Within DSH, SrGeSO6 [P312, No. 149] is found to have a theoretical energy gap of 7.72 eV.
Ca2Sb2O7 [P-1, No. 2] was studied in r²SCAN+rVV10 (remark: doubtful), where its hole effective mass (harmonic mean over directions) equals 4.123 m0.